Computed values

| formula | space group | system | theory | remark | highest optical phonon frequency at Γ [cm-1] | lab value |
|---|---|---|---|---|---|---|
| Pb4ZnS2Te3 | R3m, rhombohedral | - | PET-OMat-S (machine-learned potential) | without LO-TO splitting | 259 | - |
| Fe2CoSn intermetallic | F-43m, cubic | - | BEEF-vdW | without LO-TO splitting | 238 | - |
| Ra3SrO4 (radium strontium oxide) | Cmmm, orthorhombic | - | PET-MAD-S 1.6 (machine-learned potential) | without LO-TO splitting | 362 | - |
| KCaScF6 (potassium calcium scandium fluoride) | P-6, hexagonal | - | DFT-r2SCAN | without LO-TO splitting | 442 | - |
| rutile-type ruthenium dioxide | - | - | GFN1-xTB (tight binding) | without LO-TO splitting | 532 | highest zone-centre phonon 716 cm⁻¹ (rutile, single crystal, B2g, highest of Raman-active modes only, Raman scattering) |
| LaZn4In intermetallic | Cmmm, orthorhombic | - | DFT-HSE06 | without LO-TO splitting | 212 | - |
| BaSrO4 | Cmmm | +1% biaxial strain in the (100) plane, other dimensions held | r2SCAN+D4 | without LO-TO splitting | 921 | - |
| Al6P5Sb | P3m1, trigonal | - | DFT-PBEsol | without LO-TO splitting | 462 | - |
| BaMg2AgSi | I4mm | - | DFT-PBEsol | without LO-TO splitting | 281 | - |
| WSi (tungsten silicide) | P213, cubic | on the lattice of CrSi | DFT-r2SCAN | without LO-TO splitting | 585 | - |
| Zn4Hg2S5Se | R3m, rhombohedral | +2% biaxial strain in the (0001) plane, other dimensions held | DFT-PBEsol | without LO-TO splitting | 317 | - |
| SrLaPt2Zn2 intermetallic | P-3m1, trigonal | - | PET-OMat-S (machine-learned potential) | without LO-TO splitting | 179 | - |
| KHS (potassium hydrosulfide) | P21/m, monoclinic | - | DFT-r2SCAN | without LO-TO splitting | 2652 | - |
| YPSe4 | P-1 | - | DFT (LDA) | without LO-TO splitting | 463 | - |
| Ta5W intermetallic | C2/m, monoclinic | - | DFT-HSE06 | without LO-TO splitting | 169 | - |
| gamma′-tetranickel nitride | - | -2.4% biaxial strain in the (001) plane, other dimensions held | DFT-r2SCAN | without LO-TO splitting | 656 | - |
| ordered LiGa0.5Al0.5Se2 | I-42m, tetragonal | - | DFT-r2SCAN | without LO-TO splitting | 401 | - |
| Sn2Pb3S3Se2 | R3m, rhombohedral | - | DFT-r2SCAN | without LO-TO splitting | 229 | - |
| ZrNbSb (zirconium niobium antimonide) | I4/mmm, tetragonal | +2% biaxial strain in the (100) plane, other dimensions held | DFT-r2SCAN | without LO-TO splitting | 227 | - |
| ordered BaScAgSe0.5S2.5 | Cm, monoclinic | - | DFT-PBEsol | without LO-TO splitting | 290 | - |
| CaRb2Cl2I2 | I4/mmm, tetragonal | at 1.5 GPa | DFT-PBEsol | without LO-TO splitting | 321 | - |
| MoHf2SiC4 | P3m1, trigonal | - | DFT-r2SCAN | without LO-TO splitting | 782 | - |
| Lu2CuAl3 intermetallic | Cm, monoclinic | - | DFT-PBEsol | without LO-TO splitting | 369 | - |
| V3Cu4 intermetallic | P6/mmm, hexagonal | - | DFT-PBEsol | without LO-TO splitting | 332 | - |
| Sc4HfTaCo6 | I4/mmm | - | DFT-r2SCAN | without LO-TO splitting | 287 | - |
| RaTiO3 (radium titanium oxide) | Pm-3m, cubic | - | DFT (LDA) | without LO-TO splitting | 447 | - |
| CaSn2 | P-3m1 | - | DFT-r2SCAN | without LO-TO splitting | 162 | - |
| BaAu2Sn2 intermetallic | P21/m, monoclinic | - | PET-OMat-S (machine-learned potential) | without LO-TO splitting | 138 | - |
| BaCaAuAs | F-43m | - | WC | without LO-TO splitting | 137 | - |
| Ta4Cr3 intermetallic | P6/mmm, hexagonal | +3.6% uniaxial strain along [0001] | DFT-PBEsol | without LO-TO splitting | 312 | - |
| BaMgCu intermetallic | P4/nmm, tetragonal | - | DFT-PBEsol | without LO-TO splitting | 261 | - |
| ordered In0.5Ga0.25Al0.25P | R3m, rhombohedral | - | DFT-r2SCAN | without LO-TO splitting | 444 | - |